Ir(CH2CCH2)(CO)3 on Ir(111)
functional: rev-vdW-DF2
remark: some starts fell apart, so it may be short-lived
shortest bond from adsorbate Ir to surface Ir: 2.64 Å
shortest bond from adsorbate C to surface Ir: 2.01 Å
longest Ir-C bond length within the adsorbate: 2.20 Å
C-C bond length within the adsorbate: 1.47 Å
longest C-O bond length within the adsorbate: 1.18 Å